Ba2YF7 [C2/c] / r²SCAN0 / volume 14.9 Å³/atom